Within PET-OMat-S (machine-learned potential), a Pd atom occupying an Ag lattice site (Pd_Ag) (site 1 of 3) in Sr₂Ag₄SnGe₃ (C222) (1 out of 12) is found to have a substitution energy of -0.80 eV.
Within r2SCAN+SOC, a Ti atom occupying a vanadium lattice site (Ti_V) in Ca₂VIr₃ (P6₃/mmc) (1 out of 6) is found to have a substitution energy of -0.73 eV.
Within OFR2, a Zr atom occupying an Ir lattice site (Zr_Ir) in A15 Ti₃Ir (1 out of 8) (remark: doubtful: it includes the strain energy of another functional's geometry) is found to have a substitution energy of 3.32 eV.
Bi substituting for As (site 2 of 3) in InGa6As7 (R3) (1 in 14) was studied in GGA-PBEsol, where its substitution energy equals 1.09 eV.
A Mn atom occupying a vanadium lattice site (Mn_V) in VW₂ (I4/mmm) (1 out of 9) was studied in GGA-PBEsol, where its substitution energy equals 0.53 eV.
A Si atom occupying an Al lattice site (Si_Al) (next to 4 N) in Al₅N₄As (Cm) (1 out of 15) was studied in PET-MAD-S 1.6 (machine-learned potential), where its substitution energy equals 1.85 eV.
Within rMS-RPBEl, an As atom occupying a Se lattice site (As_Se) (site 3 of 3) in Nb₂W₂S₅Se₃ (P1) (1 out of 6) (remark: doubtful: it includes the strain energy of another functional's geometry) is found to have a substitution energy of 1.47 eV.
Within r²SCAN, Sn substituting for Sb (next to 1 Ga and 3 In) in InGa2AsSb2 (P3m1) (1 in 8) is found to have a substitution energy of 0.66 eV.
Within GGA-PBEsol, Bi substituting for Ga in wolframite-type GaTaO4 (P2/c) (1 in 4) is found to have a substitution energy of 2.63 eV.
A Ga atom occupying a Mg lattice site (Ga_Mg) in trirutile MgBi₂O₆ (1 out of 4) was studied in MS-PBEl (remark: doubtful: it includes the strain energy of another functional's geometry), where its substitution energy equals 1.07 eV.
Within r²SCAN, a Si atom occupying an In lattice site (Si_In) (next to 1 As and 5 Sb) in In₇As₃Sb₄ (C2/m) (1 out of 21) is found to have a substitution energy of 0.83 eV.
In substituting for Al (next to 4 Sb) in GaAl2PSb2 (P3m1) (1 in 18) was studied in optB86b-vdW (remark: doubtful: it includes the strain energy of another functional's geometry), where its substitution energy equals 0.43 eV.